Computed values

| Compound | Symmetry | System | Theory | Calculated largest E_g near the Fermi energy [eV] | Calculated gap between the highest occupied and lowest unoccupied levels [eV] |
|---|---|---|---|---|---|
| rhombohedral InGa3P4 | R3m | neutral Ga-on-P antisite (site 3 of 4), 32-atom cell | revPBE+D3(BJ) | 0.588 | 0.000 |